r2SCAN+rVV10 run on KAuI3 (space group P21/c) finished: calculated density = 5.43 g cm⁻³, decomposition energy (negative if stable) = -11 meV atom⁻¹, cohesive energy = 2.55 eV/atom
r2SCAN meta-GGA run on orthorhombic InMg2AsN4 (space group Pmn2_1) finished: cell volume per atom = 13 Å^3/atom
r2SCAN meta-GGA run on hexagonal titanium chromium carbide TiCrC2(10-10) slab (space group P6_3/mmc) finished: work function Φ = 4.2 eV
r2SCAN+rVV10 run on trigonal HfZnB4C16N16 (space group P-3m1) finished: calculated density = 2.06 g cm⁻³, decomposition energy (negative if stable) = 607 meV atom⁻¹, cohesive energy = 5.99 eV/atom, density of states at the Fermi energy = 0.08 per eV per atom
r2SCAN meta-GGA run on monoclinic manganese nickel aluminum antimonide Mn8Ni9Al18Sb (space group C2/m) finished: formation energy per atom = -0.4 eV/atom
r2SCAN+rVV10 run on orthorhombic Ag2SiTe2Se(101) slab (space group Cmc2_1) finished: specific surface energy = 0.3 J/m2
r2SCAN meta-GGA run on cubic lanthanum bismuth oxide La3BiO6 (space group I2_13) finished: calculated density = 6.59 g cm⁻³, decomposition energy (negative if stable) = 48 meV atom⁻¹, cohesive energy = 6.17 eV/atom
r2SCAN meta-GGA run on rhombohedral intermetallic ErZr2Fe9(01-12) slab (space group R-3m) finished: specific surface energy = 2.3 J/m2
r2SCAN meta-GGA run on rhombohedral bismuth scandium telluride BiScTe3 (space group R3m) finished: B0 = 23 GPa
DD-r2SCANH with spin-orbit coupling run on monoclinic Cu2SiS3 (space group Cc) finished: DD-r2SCANH minimum direct gap minus fundamental gap = 0.00 eV
r2SCAN meta-GGA run on triclinic strontium lanthanum zirconium oxide Sr8LaZr7O24(021) slab (space group P-1) finished: specific surface energy = 1.1 J/m2
r2SCAN, under hydrostatic pressure run on BiScO4 (space group P2/c) finished: B (hydrostatic compression) = 150 GPa
derived from HSE06, and from the study of self-trapping (r2SCAN, with the carrier's self-interaction removed), with any spin-orbit correction run on orthorhombic lithium orthoarsenate (space group Pmn2_1) finished: calculated band gap (including any spin-orbit correction) minus the self-trapped hole level depth = 4.18 eV
r2SCAN meta-GGA run on tetragonal intermetallic ThRh2In2 (space group P4/nmm) finished: calculated density = 10.34 g cm⁻³, decomposition energy (negative if stable) = 178 meV atom⁻¹, cohesive energy = 4.88 eV/atom, density of states at the Fermi energy = 0.77 per eV per atom
r2SCAN meta-GGA run on triclinic bismuth indium tantalum oxide BiInTa2O8 (space group P-1) finished: electron polaron level below the CBM = 1.14 eV, electron self-trapping energy = 0.23 eV, E_CBM − E_level for an electron self-trapped on tantalum = 0.00 eV
the study of a defect in HSE06 (with r2SCAN+rVV10's lattice and size correction) run on monoclinic barium bismuth oxide BaBi2O4 (space group C2/m), vanadium at the bismuth position finished: donor level below the CBM (HSE06) = 1.05 eV, acceptor transition level of the defect above the valence band maximum (HSE06) = 2.73 eV, ionisation energy of the defect's deepest level with respect to the nearer band edge (HSE06) = 1.54 eV
r2SCAN meta-GGA run on Ni15ZnSi24 (space group P3m1) finished: shear modulus of elasticity = 71 GPa, E-modulus = 187 GPa
r2SCAN+rVV10 run on tetragonal intermetallic LiZr3In4 (space group P4/mmm) finished: B0 = 85 GPa
QSGW with the vertex run on orpiment (arsenious sulfide) finished: QP energy gap at the vertex-corrected QSGW level = 3.14 eV, Eg^dir (QSGW + vertex) = 3.35 eV; vs measured: band gap 2.5 eV (monoclinic); As2S3 (phase not stated): smallest direct gap 2.9 eV (single crystal, 10 K, strong direct-transition edge, optical absorption)
RPA, on RPBE's structures run on tetragonal Rh2LaB2N(112) slab (space group I4/mmm) finished: RPA adsorption energy of CO = -1.88 eV
r2SCAN meta-GGA run on rhombohedral palladium telluride Pd6Te(0001) slab (space group R-3m) finished: specific surface energy = 1.0 J/m2
a search for hops corrected in HSE06 (with a learned potential, which alone relaxed some or all structures) run on cubic lanthanum gadolinium oxide La3GdO6 (space group Ia-3), ion: Cu, by: interstitial, directions: 1 finished: HSE06 migration barrier of interstitial Cu along the lowest-energy path = 1.376 eV
r2SCAN meta-GGA run on Li2NiSn2 (space group I41/amd) finished: calculated density = 5.73 g cm⁻³, decomposition energy (negative if stable) = -2 meV atom⁻¹, cohesive energy = 3.20 eV/atom, density of states at the Fermi energy = 0.38 per eV per atom
r2SCAN meta-GGA run on cubic dysprosium thulium sulfide Dy6TmS8 (space group Fm-3m) finished: cell volume per atom = 22 Å^3/atom